Computed values

* the reaction CoH(PF3)4* → CoH(PF3)3* + PF3* on Co/Si-terminated CoSi(100) precovered with 20.5 Co per nm², 1.56 nm² cell: r²SCAN+rVV10//rev-vdW-DF2 (remark: the same calculation in rev-vdW-DF2 missed its lab check on clean surfaces' barriers; the energy of spin polarization is rev-vdW-DF2's; the path may rise further; only an estimate, as no saddle converged; the slab's lower magnetic state isn't used; further bonds break past the saddle) transition-state energy referenced to the vapour-phase reactant -0.91 eV
* near-interfacial V_O defect with one N atom added, a-HfO$_2$ on a-SiO$_2$, 1.5 Å into the amorphous SiO2 from interface 1: HISS (remark: one site in one model; a metastable level in HSE06; the same calculation in HSE06 missed its lab check) ε(+1/0) − E$_{VBM}$, a-HfO$_2$ 2.58 eV, ε(0/-1) − E$_{VBM}$, a-HfO$_2$ 2.16 eV
* one F atom replacing one O atom in a-InGaZnO$_4$ at a reduced density of 5.24 g/cm³, at an O site originally bonded to Ga at 1.82 Å, Zn at 1.90 Å, In at 2.11 Å: DD-PBE0 (remark: a learned potential made the glass; not checked against measurements; one site in one model) Fermi level, counted upwards from the conduction band minimum, at which the ion takes two electrons and parts into a neutral O vacancy and a distant ion (charge +1) -0.29 eV
* α-cristobalite SiO2(101) with 4.9 single silanols per nm², reaction O-AlMe(OiPr)* + NH2 → O-AlMe(OCMe2)* + NH3 (hydrogen abstraction by a radical; following O-H* + AlMe2(OiPr) → O-AlMe(OiPr)* + CH4; the grafted Al is bonded to one O and one OH of the surface), 1.63 nm² cell: transition-state theory on HSE06-D3(BJ)//r²SCAN+rVV10 (remark: not checked against measurements; depends by tenths of an eV on whether the radical is hydrogen-bonded; depends on whether the radical takes a hydrogen bond; the saddle may be that of another motion) log_10 k(100 °C) for barrier crossing by the adsorbed reactant (k in s⁻¹) 11.0, log_10 k(200 °C) for barrier crossing by the adsorbed reactant (k in s⁻¹) 11.5, log_10 k(300 °C) for barrier crossing by the adsorbed reactant (k in s⁻¹) 11.8, log_10 k(400 °C) for barrier crossing by the adsorbed reactant (k in s⁻¹) 12.0
* hydroxylated monoclinic ZrO2(-111), with 4.5 bridging OH per nm², Cl atom (bonded to B; accepting an H bond from O) of intact adsorbed BCl3, coverage 0.75 per nm²: HSE06 ΔSCF on r²SCAN+rVV10 geometries (remark: not checked against measurements; a bond of the surface opens) chemical shift ΔE$_b$ of the chlorine 2p3/2 binding energy relative to chlorine bonded to boron in BCl$_3$ vapour -2.54 eV
* amorphous HfO$_2$ with 6.7 OH groups/nm², surface Hf atom (bonded to 7 O, and to F of the adsorbate; 1.6 Å below the adsorbate-free surface's top heavy atom) beside intact adsorbed SiF2, coverage 0.84 per nm²: HSE06 ΔSCF on r²SCAN+rVV10 geometries (remark: its lab check passed, but had no case like this; one small patch, and a learned potential made the glass; less sure for a transition metal in a compound) hafnium 4f7/2 core-electron binding energy shift (ΔCEBE) from the same level in the substrate 1.04 eV
* breakdown of Al(CH$_3$)$_3$* into Al(CH$_3$)$_2$* and CH$_3$* on an Ru(10$\bar{1}$5) surface carrying a preadsorbed Al layer of 5.9 atoms per nm², 1.35 nm² cell: harmonic transition-state theory on rev-vdW-DF2 (remark: this method missed its lab check on clean surfaces' barriers; an adsorbed state may be short-lived; it may split as it lands; no saddle, as the path falls straight to the products; may be too fast, as any rise to the separated fragments isn't counted; further bonds break past the saddle) log₁₀ of the forward rate constant k$_f$ (s⁻¹) at 200 °C 11.3, log₁₀ of the forward rate constant k$_f$ (s⁻¹) at 300 °C 11.6, log₁₀ of the forward rate constant k$_f$ (s⁻¹) at 400 °C 11.8
* bond scission of adsorbed CF$_3$ that gives CF$_2$* and F* on iridium (100): optB88-vdW//rev-vdW-DF2 (remark: not checked against measurements) reaction energy for separately adsorbed reactants and products -0.39 eV
* α-Al$_2$O$_3$(0001) (hydroxylated, bridging OH: 15.3 nm⁻²), band of the O-H stretch of hydrogen-bonded OH bonded to two Al (the 2nd highest in wavenumber of 4 such; one mode per cell) at the reacting site after the step O-H* + (O)2HfCl2* → (O)3HfCl* + HCl (earlier: HfCl4 binds at O-H and loses Cl as HCl, then the grafted group loses Cl as HCl to another O-H), 1.4 nm² cell: rev-vdW-DF2 (remark: the product may have lower forms) average length of the stretching bonds 0.974 Å
* bare Rh(111) surface, ordered monolayer of the phosphonic acid C18H39O3P (R-PO(OH)2 → RPO3* + H2, R = octadecyl): optB88-vdW on rev-vdW-DF2 geometries (remark: this kind of calculation missed its lab check) grafting density giving the lowest per-molecule energy (of 3.22, 4.02 and 4.6) 4.02 molecules/nm²
* HfZrO$_4$ (hafnium zirconate) (Pc), La$_{Zr}$–Y$_{Hf}$ complex, an ordered alloy, in its lowest form at each charge: DFT-r2SCAN (remark: the pair may not be bound; not checked against measurements) relaxation volume of the defect with charge -2, electron chemical potential at the VBM 22.0 Å3, ΔV$_{rel}$ (q = -2, E$_F$ = E$_C$) 17.8 Å3, change in formation energy per unit tensile biaxial strain in the (001) plane for charge state -2 with the Fermi level at the valence band maximum -378 meV/%, first derivative of the defect formation energy with respect to tensile strain, [100] uniaxial stress, q = -2, Fermi level pinned at the top of the valence band -60 meV/%
* H3PO4 attack on a NbO(OH)2-ONbO(OH)2 cluster representing Nb2O5 with Nb–O bond rupture in aqueous medium, 1 M etchant, 3 extra explicit solvent waters, competing path to the lowest found, bond from metal to incoming group forms first: ωB97M-V/C-PCM//B3LYP-D4 (remark: this method missed its lab check; rough, as a constrained structure stands in for a saddle; the metal has fewer neighbors than in many solids, so may react far more easily than its film; the metal may hold too few waters; ωB97M-V's barriers on metals are below measured ones; forms with a further bridge, which can be much lower, were left out) ΔG‡ at 25 °C (maximum rise in G from the reactants or any prior minimum) 52.3 kJ/mol
* HfSSe stacked AbC BaC on a ZrS$_2$ layer, its S side down and Se side up (S-Hf-Se), sites lettered from the bottom, anions in capitals, strained to a common lattice: optB86b-vdW (remark: not checked against measurements; sensitive to the choice of valence shells) stacking energy with respect to AbC AcB 1.26 meV per unit cell, vdW gap d$_{vdW}$ (atomic plane to atomic plane) 3.016 Å
* amorphous SiBCN with 8% H (modelled as Si28B24N54C8H10), reaction B-C + CH3OH → B-OCH3 + H-C of one molecule with one B-C bond, at one 1.6 Å bond picked as typical, with the attacked B bonded to 2 N and 1 C, and the leaving C to 4 B at angles of 108°, 118° and 119° to the bond, with the molecule beside it, before it reacts: r²SCAN+rVV10 (remark: the glass is a bond-switching model) QTAIM charge of the attacked B center 2.16 e, QTAIM charge of the leaving C atom -2.48 e, QTAIM charge of the molecule's O atom -1.19 e, Bader charge on the transferred H atom 0.61 e
* 1L MoS$_2$ covered by amorphous HfO$_2$, O atom (bonded to 3 Hf at 1.97 to 2.07 Å; 2.5 Å from the defect's centre; 6.5 Å into the amorphous HfO2 from the other interface) at an O vacancy (charge 0; 5.1 Å into the amorphous HfO2 from the interface) in a stack: HSE06 ΔSCF on HSE06+D3(BJ) geometries (remark: atoms' shifts narrowly missed their lab check; one small model of the interface) O 1s core-level shift (CLS) referenced to the same atom in the defect-free cell 0.04 eV
* the gas-phase dissociative ionization e⁻ + Mg(EtCp)F → MgF⁺ + EtCp + 2 e⁻: CCSD(T)//ωB97X-D3(BJ) (remark: not checked against measurements) thermochemical threshold at 0 K 11.33 eV
* clean Al(111) surface, Co atom (in C12H10Co2O6; bonded to 5 C and Co, and to Al of the surface; one of 2 alike) of reacted dicobalt hexacarbonyl tert-butylacetylene (rearranged), coverage 0.91 per nm²: r²SCAN ΔSCF on r²SCAN+rVV10 geometries (remark: not checked against measurements; other products may be lower; less sure for a transition metal in a compound) core-level Co 2p3/2 binding-energy shift (relative to Co bonded to 5 C and Co in gaseous CCTBA, after adding the adsorbate-free surface's work function) -2.67 eV, initial-state part of the Co 2p3/2 shift (relative to Co bonded to 5 C and Co in gaseous CCTBA, after adding the adsorbate-free surface's work function) -0.54 eV, final-state (screening) part of the Co 2p3/2 shift (relative to Co bonded to 5 C and Co in gaseous CCTBA, after adding the adsorbate-free surface's work function) -2.13 eV
* Si dangling bond (backed by three C) with B in place of the Si near the interface of nitrided SiO2 on the polar faces of 4H-SiC, 0.7 Å into the 4H-SiC from interface 1, the Si face, (0001), of 4H-SiC against nitrided SiO2: DFT-HSE06 (remark: one site in one model) net spin magnetic moment in charge state 0 0.00 μ_B, shortest bond length of the B atom, to C, charge state 0 1.636 Å, IAO partial charge on B (charge state 0) 0.24 e
* a-GaZnO (Ga:Zn = 5:1), O atom (bonded to 3 Ga; 2.74 Å from the defect) at an O vacancy holding two H (charge 0; as two H on metals; the missing O was bonded to 3 Ga; nearest metals Ga at 1.8 Å, Ga at 2.1 Å, Ga at 2.2 Å, Ga at 3.1 Å and Zn at 3.4 Å): DFT-r2SCAN (remark: not checked against measurements; a learned potential made the glass; with the core hole its sign may differ) initial-state contribution to the O 1s binding energy shift from the average over O atoms in the defect-free film -0.16 eV, initial-state O 1s core-level shift (CLS) from the same atom's binding energy in the pristine structure 0.01 eV
* SiH$_4$(a) + Br(a) → SiH$_3$(a) + HBr(a) reaction on the Si-terminated (10$\bar{1}$1) slab of hexagonal MoSi$_2$: harmonic transition-state theory on optB88-vdW//rev-vdW-DF2 (remark: the same calculation in rev-vdW-DF2 missed its lab check on barriers; the surface itself rearranges) log10 of the forward rate coefficient in s⁻¹ per surface site at 200 °C, for unit coverages of the reactants -6.6, log10 of the forward rate coefficient in s⁻¹ per surface site at 300 °C, for unit coverages of the reactants -3.4, log10 of the forward rate coefficient in s⁻¹ per surface site at 400 °C, for unit coverages of the reactants -1.1
* amorphous In-Ga-Zn-O (In:Ga:Zn = 1:3:6), O atom (bonded to 1 In, 1 Ga and 1 Zn; 2.93 Å from the defect) at an O vacancy holding one H (charge +1; as H on metal; the missing O was bonded to 2 Ga and 1 Zn; nearest metals Ga at 1.8 Å, Ga at 1.8 Å, Zn at 2.6 Å, Zn at 3.2 Å and Ga at 3.4 Å): LAK on r²SCAN geometries (remark: such values missed their lab check; a learned potential made the glass) ¹⁷O quadrupolar coupling constant C_Q 4.42 MHz
* NbN (niobium(III) nitride) (P$\bar{6}$m2), vacancy-assisted Be migration, on Nb's site, paired with a vacancy of Nb: DFT-r2SCAN Bader charge of Be in the lowest-energy configuration 1.72 e, Be magnetic moment in the lowest-energy configuration 0.05 μ_B, ground-state relaxation volume -7.4 Å3, minimum Be-N distance in the ground state 1.71 Å
* Mo(110)-(2×1)-O, 0.5 ML O in threefold hollow sites, one impact of a neutral 50 eV Ar atom, incident at 75° from the normal, on a line that passes 1.74 Å from O 1.1 Å above the top and 1.92 Å from O 1.1 Å above the top, slab at 0 K, at the moment of the greatest force on the projectile: DFT-r2SCAN (remark: not checked against measurements; one trajectory, not a mean) potential energy relative to the slab at rest and the projectile at infinity 7.35 eV
* gaseous Hf(OMe)4(PMe3), name: tetramethoxo(trimethylphosphine)hafnium: PBE0-D3(BJ)//ωB97X-D3(BJ) (remark: not checked against measurements) IP_vert 8.15 eV, first adiabatic ionization energy 7.19 eV